Simulation summary

YSc2Au4Zn (space group R-3m) by r²SCAN → hyperbolic bandwidth 0.00 eV, average interband ε₂ between 800 and 2500 nm 51
shandite Rh₃Tl₂S₂ by r²SCAN → average Rh Bader charge 0.02 e, average Tl Bader charge 0.52 e, average S Bader charge -0.56 e